Computed values

DFT-PBE predicts that HgTe (space group P3₂21) (-2% biaxial strain in the (0001) plane) has an electron effective mass of 0.55 m_0. Experiment gives unstrained HgTe (zincblende, F-43m) an electron mass of 0.028 m_e. DFT-PBE gives Sn3SiO8 (space group R-3) (+1% biaxial strain in the (0001) plane) an electron effective mass of 0.17 m_0. DFT (LDA) predicts that Sn₂PbBaO₆ (space group P4/mmm) has an electron effective mass of 0.22 m_0. DFT (LDA) predicts that HfSn₂GeSi₂N₈ (space group Pm) has an electron effective mass of 0.32 m_0. DFT (r2SCAN) gives SnSiO₄ (space group P2) an electron effective mass of 0.48 m_0. DFT-PBE gives a sheet of In₄TeSeS₂ (+1% uniaxial strain in its plane, at right angles to a shortest lattice vector) an electron effective mass of 0.21 m_0. r2SCAN+D3(BJ) predicts that γ-Si₃N₄ (space group Fd-3m) (-0.8% biaxial strain in the (110) plane) has an electron effective mass of 0.38 m_0. Experimentally, Si3N4 (amorphous) has an electron mass of 0.5 m_e (film, approximate value). r2SCAN+D3(BJ) gives B₂NP (space group P-6m2) (at 1 GPa) an electron effective mass of 0.12 m_0. AM05 predicts that SiGeO₄ (space group P-42₁m) has an electron effective mass of 0.33 m_0. DFT-PBEsol gives Al₂InScO₆ (space group P-3m1) (at 6 GPa) an electron effective mass of 0.45 m_0. PBE+D3 predicts that Zn₈S₃Se₃Te₂ (space group P3m1) has an electron effective mass of 0.12 m_0. DFT-PBE predicts that Ga₄TeSe₃ (space group P3m1) (at 4 GPa) has an electron effective mass of 0.28 m_0. DFT-PBEsol predicts that ZrPbO₃ (space group I4/m) has an electron effective mass of 0.40 m_0. GFN1-xTB (tight binding) predicts that InB₅N₆ (space group P-62m) (at 2 GPa) has an electron effective mass of 0.45 m_0. DFT-PBEsol gives Ta₂LiRbO₆ (space group R32) an electron effective mass of 0.46 m_0. DFT-PBE gives Al₂InSc₂N₅ (space group R-3m) (+4.5% shear strain between [11-20] and [1-100]) (remark: doubtful) an electron effective mass of 0.39 m_0. DFT (r2SCAN) gives Sr₂RbAsBr₂ (space group P-6m2) an electron effective mass of 0.28 m_0. DFT-PBE gives LuScInN3 (space group Imm2) an electron effective mass of 0.38 m_0. DFT (r2SCAN) gives BaSrZrTiO6 (space group P42/mmc) an electron effective mass of 0.65 m_0. DFT (LDA) gives ZrHf₂GeS₈ (space group P-42m) (at 5 GPa) an electron effective mass of 0.21 m_0. GFN1-xTB (tight binding) gives WS₂ (space group P6₃/mmc) (+1.2% uniaxial strain along [11-20]) an electron effective mass of 0.58 m_0. AM05 gives ZrHf₃O₈ (space group P-4m2) (-0.8% biaxial strain in the (100) plane) an electron effective mass of 0.88 m_0. DFT-PBEsol predicts that Hf₃Si₃N₈ (space group C2) has an electron effective mass of 0.63 m_0. DFT-PBE gives TaLaBa₂O₆ (space group R-3) (+3% biaxial strain in the (0001) plane) an electron effective mass of 0.76 m_0.